DFT results

According to RPBE//rev-vdW-DF2, ZrF₃ on the Al-terminated (110) surface of D0₂₃ ZrAl₃ (remark: the same calculation in rev-vdW-DF2 missed its lab check on binding energies) has a harmonic-oscillator adsorption free energy at 10 Pa, 200 °C of -0.54 eV, a harmonic-oscillator adsorption free energy at 10 Pa, 300 °C of -0.26 eV and a harmonic-oscillator adsorption free energy at 10 Pa, 400 °C of 0.02 eV. According to PBEsol + non-self-consistent spin-orbit coupling on rescaled r2SCAN geometries, an unsupported 1.07-nm-thick nanosheet with (112̄0) faces, made of Al₃Ir (space group P6₃/mmc) (5-monolayer film, J ∥ [11̄00], 300 K) (remark: not checked against measurements) has a ballistic conductance per unit width G/W of 4.60 G₀/nm, a ballistic conductance per unit area of 0.334 ×10¹⁵ S/m², a Sharvin conductance per unit area relative to the bulk value of 1.28 and an electrical conductivity normalized to the bulk value for the same constant relaxation time of 1.12. According to transition-state theory with Eckart tunneling on PBE0-D3(BJ)//ωB97X-D3(BJ), the gas-phase ligand exchange Mo((CH3)3CN)2(N(CH3)2)2 + SiH2Cl2 → Mo((CH3)3CN)2(N(CH3)2)Cl + SiH2ClN(CH3)2 (remark: not checked against measurements; overstated, as the saddle lies below the reactants) has a log10 of the high-pressure-limit rate constant (cm³ molecule⁻¹ s⁻¹) at 100 °C of -18.3, a log10 of the high-pressure-limit rate constant (cm³ molecule⁻¹ s⁻¹) at 200 °C of -18.1, a log10 of the high-pressure-limit rate constant (cm³ molecule⁻¹ s⁻¹) at 300 °C of -18.0 and a log10 of the high-pressure-limit rate constant (cm³ molecule⁻¹ s⁻¹) at 400 °C of -17.8. At the optB88-vdW//rev-vdW-DF2 level, the reaction MoHCp(CO)3* → MoHCp(CO)2* + CO* on Mo(110) precovered with 9.1 CO per nm² (in-plane cell area 1.75 nm²) (remark: the same calculation in rev-vdW-DF2 missed its lab check on clean surfaces' barriers; the saddle has no imaginary mode on a rigid slab) shows a forward activation barrier from the adsorbed reactant of 0.13 eV and a change in transition-state energy from the clean surface, with both energies relative to the gas of 1.37 eV.